Crystal; Case; Functional; Remark; Result
surface reaction Al(CH3CH(CH2)CH3)F(ads) → Al(CH3CH(CH2)CH3)(ads) + F(ads) on Al3Ta(110) with Al termination; -; harmonic transition-state theory on rev-vdW-DF2; this method missed its lab check on barriers; "log10 of the forward rate constant in s⁻¹ at 200 °C 6.4; log10 of the forward rate constant in s⁻¹ at 300 °C 7.7; log10 of the forward rate constant in s⁻¹ at 400 °C 8.6"
loss of one H atom from adsorbed Ru(C2H5)Cl3 to the surface, forming Ru(C2H4)Cl3* and H*, on Al-terminated RuAl(100); -; harmonic transition-state theory on r2SCAN+rVV10//rev-vdW-DF2; the same calculation in rev-vdW-DF2 missed its lab check on barriers; "log10 of the forward rate constant in s⁻¹ at 200 °C -2.7; log10 of the forward rate constant in s⁻¹ at 300 °C 0.0; log10 of the forward rate constant in s⁻¹ at 400 °C 1.9"
decomposition of adsorbed SiH2CH2CHCH2 to adsorbed CH2CHCH2 and adsorbed SiH2 on Co/Si-terminated CoSi(100); -; harmonic transition-state theory on rev-vdW-DF2; this method missed its lab check on barriers; "log10 of the forward rate constant in s⁻¹ at 200 °C 2.4; log10 of the forward rate constant in s⁻¹ at 300 °C 4.2; log10 of the forward rate constant in s⁻¹ at 400 °C 5.5; log10 of the backward rate constant in site⁻¹ s⁻¹ at 300 °C and unit coverages 6.8"
CH3N(CH3)CH2C(CH3)(O)O* dissociation to CH3N(CH2)CH2C(CH3)(O)O* + H* at the (111) surface of copper; -; harmonic transition-state theory on r2SCAN+rVV10//rev-vdW-DF2; the same calculation in rev-vdW-DF2 missed its lab check on barriers; "log10 of the forward rate constant in s⁻¹ at 200 °C 5.2; log10 of the forward rate constant in s⁻¹ at 300 °C 6.7; log10 of the forward rate constant in s⁻¹ at 400 °C 7.8; log10 of the backward rate constant in site⁻¹ s⁻¹ at 300 °C and unit coverages 10.2"
the reaction MoF6* → MoF5* + F* on Si-terminated hexagonal MoSi2(10-11); -; harmonic transition-state theory on r2SCAN+rVV10//rev-vdW-DF2; "the same calculation in rev-vdW-DF2 missed its lab check on barriers; the surface itself rearranges"; "log10 of the forward rate constant in s⁻¹ at 200 °C 3.9; log10 of the forward rate constant in s⁻¹ at 300 °C 5.2; log10 of the forward rate constant in s⁻¹ at 400 °C 6.2; log10 of the backward rate constant in site⁻¹ s⁻¹ at 300 °C and unit coverages -1.5; log10 of the reactive sticking probability at 300 °C 0.0"
reaction Co(iPr-amd)2* → Co(iPr-amd)* + iPr-amd* on Co(0001); iPr-amd: N,N'-diisopropylacetamidinate; harmonic transition-state theory on rev-vdW-DF2; "this method missed its lab check on barriers; DFT didn't follow the whole path"; "log10 of the forward rate constant in s⁻¹ at 200 °C 5.1; log10 of the forward rate constant in s⁻¹ at 300 °C 6.4; log10 of the forward rate constant in s⁻¹ at 400 °C 7.3; log10 of the backward rate constant in site⁻¹ s⁻¹ at 300 °C and unit coverages 1.3; log10 of the reactive sticking probability at 300 °C 0.0"
surface reaction Al(CH3)2(ads) + RhF6(ads) → Al(CH3)2F(ads) + RhF5(ads) on Rh(111); -; harmonic transition-state theory on rev-vdW-DF2; "this method missed its lab check on barriers; the saddle is only one stage's, and another may be higher; a lower minimum lies just before the saddle; DFT didn't follow the whole path"; "log10 of the forward rate coefficient in s⁻¹ per surface site at 200 °C, for unit coverages of the reactants 13.0; log10 of the forward rate coefficient in s⁻¹ per surface site at 300 °C, for unit coverages of the reactants 13.0; log10 of the forward rate coefficient in s⁻¹ per surface site at 400 °C, for unit coverages of the reactants 13.0"
CH3C(CH)(CH3)NH2* dissociation to CH3C(C)(CH3)NH2* + H* at the (110) surface of molybdenum; -; harmonic transition-state theory on rev-vdW-DF2; this method missed its lab check on barriers; "log10 of the forward rate constant in s⁻¹ at 200 °C 9.7; log10 of the forward rate constant in s⁻¹ at 300 °C 10.4; log10 of the forward rate constant in s⁻¹ at 400 °C 10.8; log10 of the backward rate constant in site⁻¹ s⁻¹ at 300 °C and unit coverages 4.9"
the reaction RhCl* → Rh* + Cl* on Si-terminated MnP-type RhSi(011) (axes b < a < c); -; harmonic transition-state theory on r2SCAN+rVV10//rev-vdW-DF2; the same calculation in rev-vdW-DF2 missed its lab check on barriers; "log10 of the forward rate constant in s⁻¹ at 200 °C 8.9; log10 of the forward rate constant in s⁻¹ at 300 °C 9.5; log10 of the forward rate constant in s⁻¹ at 400 °C 10.0; log10 of the backward rate constant in site⁻¹ s⁻¹ at 300 °C and unit coverages 10.2"
the reaction Hf(HCl)(NH2)Cl3* → Hf(NH2)Cl3* + HCl* on Hf/N-terminated HfN(100); -; harmonic transition-state theory on rev-vdW-DF2; "this method missed its lab check on barriers; the program warned about an electronic state; freeing the products takes more than this barrier; a reactant or product has no intact minimum"; "log10 of the forward rate constant in s⁻¹ at 200 °C 10.2; log10 of the forward rate constant in s⁻¹ at 300 °C 10.6; log10 of the forward rate constant in s⁻¹ at 400 °C 10.8"
decomposition of adsorbed CH3OH to adsorbed CH3 and adsorbed OH on Al/Ni-terminated NiAl(110); -; harmonic transition-state theory on RPBE//rev-vdW-DF2; a structure isn't fully relaxed; "log10 of the forward rate constant in s⁻¹ at 200 °C 0.6; log10 of the forward rate constant in s⁻¹ at 300 °C 3.0; log10 of the forward rate constant in s⁻¹ at 400 °C 4.7; log10 of the backward rate constant in site⁻¹ s⁻¹ at 300 °C and unit coverages 1.8; log10 of the reactive sticking probability at 300 °C -11.6"
breakdown of CH3C(CH)O already adsorbed on ruthenium (0001) into CH3CO* and CH*; -; harmonic transition-state theory on rev-vdW-DF2; this method missed its lab check on barriers; "log10 of the forward rate constant in s⁻¹ at 200 °C 8.1; log10 of the forward rate constant in s⁻¹ at 300 °C 8.8; log10 of the forward rate constant in s⁻¹ at 400 °C 9.3; log10 of the backward rate constant in site⁻¹ s⁻¹ at 300 °C and unit coverages 5.7"